DFT results

## α-alumina [R-3c, No. 167], Cl–O complex (Cl_O–O_i), charge +1, atom: Cl with 4 Al at 2.17 to 2.30 Å and 8 O at 2.65 to 2.80 Å, part of the defect
r2SCAN ΔSCF results
remark: such values missed their lab check, which had only other elements
core-level Cl 2p binding-energy shift (relative to Cl on O's site at charge +1): 0.02 eV
initial-state part of the Cl 2p shift (relative to Cl on O's site at charge +1): 0.06 eV
final-state (screening) part of the Cl 2p shift (relative to Cl on O's site at charge +1): -0.04 eV

## cuprite cuprous oxide, Cl–vacancy complex (Cl_O–Va_O), charge +1, atom: Cl with 4 Cu at 2.14 to 2.28 Å, part of the defect
HSE06 ΔSCF on r2SCAN geometries results
remark: such values missed their lab check, which had only other elements
core-level Cl 2p binding-energy shift (relative to Cl on O's site at charge +1): -0.37 eV

## 2H-WSe2 [P63/mmc], Cl on Se's site next to a vacancy of Se, 2H polytype, at the measured lattice, charge +1, atom: Cl with 3 W at 2.43 Å, part of the defect
PBEsol ΔSCF on r2SCAN geometries results
remark: such values missed their lab check, which had only other elements
core-level Cl 2p binding-energy shift (relative to Cl on Se's site at charge +1): 0.02 eV

## 4H-silicon carbide [P63mc, No. 186], Cl–O complex (Cl_C–O_i), 4H polytype, charge +1, on the C site with 4 Si at 1.89 Å, atom: Cl with 2 Si at 2.04 to 2.10 Å and 1 O at 2.23 Å, part of the defect
HSE06 ΔSCF on r2SCAN geometries results
remark: such values missed their lab check, which had only other elements
core-level Cl 2p binding-energy shift (relative to Cl on C's site at charge +3): -2.59 eV